the fifth transition state in the aqueous cleavage of the Ge-N bond of GeF3-NHGe(OH)3 (a cluster model of the oxidised surface of a nitride of Ge) by OH⁻, 3 further explicit waters, etchant at 1 mol/L, associative path; at this point: Ge-N breaks
functional: ωB97M-V/SMD//B3LYP-D4
WBI(Ge–N_leaving): 0.06
IAO charge on the central Ge atom: 1.84 e
leaving-nitrogen IAO charge: -0.97 e